DFT results

Compound; Symmetry; Method; Result
CeCdTl; P63/mmc; r²SCAN; "5d orbital population per Ce atom (occupied states) 2.2; occupied Ce 5d band centre relative to EF -1.87 eV; 4f orbital population per Ce atom (occupied states) 1.2; occupied Ce 4f band centre relative to EF -0.58 eV; 4d orbital population per Cd atom (occupied states) 9.9; occupied Cd 4d band centre relative to EF -9.14 eV"
Tl4Bi2S5; Pnma; r2SCAN+rVV10; "6s orbital population per Tl atom (occupied states) 1.8; VBM-referenced center of mass of the occupied Tl 6s partial DOS -4.46 eV; 6p orbital population per Tl atom (occupied states) 1.1; 6s orbital population per Bi atom (occupied states) 1.9; VBM-referenced center of mass of the occupied Bi 6s partial DOS -10.04 eV; 6p orbital population per Bi atom (occupied states) 2.2"
Hf3Ti4As4; Immm; r²SCAN; "5d orbital population per Hf atom (occupied states) 3.2; occupied Hf 5d band centre relative to EF -2.46 eV; 3d orbital population per Ti atom (occupied states) 3.0; occupied Ti 3d band centre relative to EF -1.61 eV; 4s orbital population per As atom (occupied states) 1.5; occupied As 4s band centre relative to EF -12.10 eV"
CaNi5Sb3; Cmcm; r²SCAN; "3d orbital population per Ni atom (occupied states) 9.0; occupied Ni 3d band centre relative to EF -1.94 eV; 5s orbital population per Sb atom (occupied states) 1.6; occupied Sb 5s band centre relative to EF -10.51 eV; 5p orbital population per Sb atom (occupied states) 3.9; occupied Sb 5p band centre relative to EF -4.17 eV"